Computed values

When a van der Waals heterostructure of monolayer MoSe2 on polar monolayer In2S3 (α-In2Se3 structure) ((2×2)/(√3×√3)R30° supercell, polar layer strained to match, polarization pointing toward MoSe2 on its tetrahedral side) is calculated with rev-vdW-DF2 (remark: not checked against measurements), the electrostatic potential step (vacuum above minus below) is 1.468 V.

We ran LDA on an α-In2Se3-type monolayer of Ga2SSe2 (S-Ga-Se-Ga-Se from the bottom) (the polar form is the one with its fourfold metal below, in the reversed form with its fourfold metal above, on the polar form's lattice) (remark: not checked against measurements) and found that its electrostatic potential step (vacuum above minus below) is 1.502 V.